We ran the study of doping limits (r2SCAN+rVV10, against HSE06's band edges) on ordered CdTe0.25Se0.75 (space group I-42m, #121) and found that its p-type doping limit above the valence-band top is -0.06 eV and its n-type doping limit below the conduction-band bottom is -0.768 eV.
When HgCd2Se2S (space group Cmc2_1, #36) is calculated with r2SCAN+rVV10, the shear modulus is 14 GPa and the Young's modulus is 38 GPa.
When Pd6Ag5Sb (space group Pmmm, #47) is calculated with r²SCAN, the bulk modulus is 138 GPa.
When ordered Mg0.25Hg0.75S (space group P-43m, #215) is calculated with r2SCAN+rVV10, the formation energy is -0.6 eV/atom.
When Rh16Pt7Cu (space group Cm) is calculated with r²SCAN, the volume is 14 Å³/atom.
We ran the study of doping limits (r2SCAN+rVV10, against HSE06's band edges) on SrSe2S (space group P-42_1m, #113) and found that its p-type doping limit above the valence-band top is -0.18 eV.
We ran r²SCAN on TiNbO4 (space group Cmmm) and found that its volume is 11 Å³/atom.
We ran r²SCAN on a (031) slab of Y3Ni (space group Pnma, #62) and found that its work function is 3.4 eV.